DFT results

Within DFT-PBEsol, the GaNb(0 0 1) surface in I41/amd, tetragonal (slab thickness = 9.8 Å) is found to have a DOS within ~0.2 eV of EF of 0.421 states/eV per atom. Within BEEF-vdW, the (110) surface of MgZrCo in Cmcm (12.4 Å film) is found to have a DOS within ~0.2 eV of EF of 0.818 states/eV per atom. The (110) surface of Ca5Ga in P4/mmm (10.6 Å film) was studied in DFT-r2SCAN, where its DOS within ~0.2 eV of EF equals 0.862 states/eV per atom. Bi2HgSn2 in P-1, triclinic was studied in DFT-r2SCAN, where its DOS within ~0.2 eV of EF equals 0.443 states/eV per atom. BaTiH4 in R-3m was studied in DFT-PBEsol, where its DOS within ~0.2 eV of EF equals 0.481 states/eV per atom. the Ag2Pt(10-11) surface in P-3m1, trigonal (slab thickness = 9.2 Å) was studied in DFT-PBEsol (remark: doubtful), where its DOS within ~0.2 eV of EF equals 0.418 states/eV per atom. the Ni2Si(10-10) surface in P-62m, hexagonal (slab thickness = 16.6 Å) was studied in r2SCAN+rVV10, where its DOS within ~0.2 eV of EF equals 0.445 states/eV per atom. Within PBEsol+SOC, the UGe3(1 1 1) surface in Pm-3m, cubic (slab thickness = 4.8 Å) is found to have a DOS within ~0.2 eV of EF of 2.499 states/eV per atom. A (110)-cut slab of Al3Rh2Nb (ca. 8 Å thick, in the ordered crystal's own setting, outermost Al sites occupied by Ti) was studied in DFT-HSE06, where its DOS within ~0.2 eV of EF equals 0.438 states/eV per atom. Within DFT-PBEsol, the Y6Sb5Se(0 1 0) surface in C2/m, monoclinic (slab thickness = 19.2 Å) is found to have a DOS within ~0.2 eV of EF of 0.311 states/eV per atom. the Al6CoGe2(10-10) surface in P-62m, hexagonal (slab thickness = 11.5 Å) was studied in SOGGA, where its DOS within ~0.2 eV of EF equals 0.361 states/eV per atom. Within DFT-HSE06, Ga4PdPtSc2 in Amm2, orthorhombic is found to have a DOS within ~0.2 eV of EF of 0.299 states/eV per atom. the AlB2-type TbB2(10-11) surface (slab thickness = 9.0 Å) was studied in DFT-PBEsol, where its DOS within ~0.2 eV of EF equals 1.903 states/eV per atom, its electron spin polarization in an energy window around EF equals -82.30 % and its largest local spin magnetic moment μ_spin equals 6.023 Bohr magnetons. Within AM05, a (10-11)-cut slab of Ni2PdCo2 (~9 Å thick, indexed on the ordered crystal's axes) is found to have a DOS within ~0.2 eV of EF of 1.365 states/eV per atom, an electron spin polarization in an energy window around EF of -71.20 % and a largest local spin magnetic moment μ_spin of 1.916 Bohr magnetons. the Cu5NiPt2(11-20) surface in R3m, rhombohedral (slab thickness = 6.6 Å) was studied in optB88-vdW, where its DOS within ~0.2 eV of EF equals 0.822 states/eV per atom and its largest local spin magnetic moment μ_spin equals 0.703 Bohr magnetons. Pt8Ti in I4/mmm, tetragonal was studied in DFT-HSE06, where its DOS within ~0.2 eV of EF equals 0.739 states/eV per atom. Within SOGGA, Al3CuRu2 in P4/mmm, tetragonal is found to have a DOS within ~0.2 eV of EF of 0.381 states/eV per atom. Within DFT-PBEsol, a (110)-cut slab of PtFeSc2 (roughly 11 angstroms thick) is found to have a DOS within ~0.2 eV of EF of 0.941 states/eV per atom, an electron spin polarization in an energy window around EF of -50.60 % and a largest local spin magnetic moment μ_spin of 2.025 Bohr magnetons. Zr2ZnN in Cmcm was studied in DFT-r2SCAN, where its DOS within ~0.2 eV of EF equals 0.449 states/eV per atom. Within DFT-PBEsol, the Cu4PtRh(1 1 0) surface in P4/mmm, tetragonal (slab thickness = 7.7 Å) is found to have a DOS within ~0.2 eV of EF of 0.916 states/eV per atom. Within rMS-RPBEl, the InScSr(1 0 0) surface in P4/nmm, tetragonal (slab thickness = 7.4 Å) is found to have a DOS within ~0.2 eV of EF of 0.939 states/eV per atom. Within DFT-PBEsol, a (001)-cut slab of Pd5V4 (roughly 7 angstroms thick) is found to have a DOS within ~0.2 eV of EF of 1.103 states/eV per atom. The (110) surface of BaCa4Zn in P4/mmm (10.8 Å film) was studied in DFT (LDA) (remark: doubtful), where its DOS within ~0.2 eV of EF equals 1.304 states/eV per atom. Within r2SCAN+SOC, the MoTa2N3(0 1 0) surface in Pmc21, orthorhombic (slab thickness = 8.9 Å) is found to have a DOS within ~0.2 eV of EF of 0.558 states/eV per atom. MnCoO4 in C2/m was studied in rVV10 (remark: doubtful), where its DOS within ~0.2 eV of EF equals 0.442 states/eV per atom, its electron spin polarization in an energy window around EF equals 94.05 %, its GH equals 43.96 GPa, its E_VRH equals 111.2 GPa, its largest local spin magnetic moment μ_spin equals 2.490 Bohr magnetons and its Poisson's ratio (Voigt–Reuss–Hill average) equals 0.264. Within DFT-PBEsol, the (110) surface of Fe3Co2Pd in P4/mmm (5.8 Å film) is found to have a DOS within ~0.2 eV of EF of 0.875 states/eV per atom and a largest local spin magnetic moment μ_spin of 2.984 Bohr magnetons. Within DFT-r2SCAN, Y4Ag in I4/mmm is found to have a DOS within ~0.2 eV of EF of 1.426 states/eV per atom. Within DFT-PBEsol, the AgHfGe2(1 0 1) surface in P4/nmm, tetragonal (slab thickness = 7.1 Å) is found to have a DOS within ~0.2 eV of EF of 0.548 states/eV per atom. GaZn2Co2 in P4/mbm, tetragonal was studied in HISS, where its DOS within ~0.2 eV of EF equals 0.213 states/eV per atom. Within rev-vdW-DF2, a (100)-cut slab of SnLa2Se5 (ca. 12 Å thick, in the ordered crystal's own setting, outermost Se sites occupied by S) is found to have a DOS within ~0.2 eV of EF of 0.139 states/eV per atom. The (110) surface of YPtGa4 in Cmcm (4.1 Å film) was studied in r2SCAN+SOC (remark: doubtful), where its DOS within ~0.2 eV of EF equals 0.445 states/eV per atom. Within r2SCAN+SOC, the RhRu(0001) surface in P-3m1, trigonal (slab thickness = 17.1 Å) is found to have a DOS within ~0.2 eV of EF of 1.036 states/eV per atom.